Computed values

At the r2SCAN0 level, Na₂AsPS₄ in P1 (+2% uniaxial strain along [001], other dimensions held) shows a calculated smallest direct gap of 3.221 eV.